Computed values

MoOCl$_{3}$ on Al/Mo(110) at an Al precoverage of 14.3 atoms/nm², 1.12 nm² cell by r²SCAN+rVV10//rev-vdW-DF2 (remark: the same calculation in rev-vdW-DF2 missed its lab check on clean surfaces; it may split as it lands; an adsorbed state may be short-lived) → change in adsorption energy from the clean surface (positive if weaker) 1.95 eV
OH adsorbed on Rh(111) precovered with 2.5 Me-amd per nm², 1.57 nm² cell, Me-amd: N,N'-dimethylacetamidinate by RPBE//rev-vdW-DF2 (remark: the same calculation in rev-vdW-DF2 missed its lab check on clean surfaces; the clean surface's cell may differ in width) → change in adsorption energy from the clean surface (positive if weaker) -0.02 eV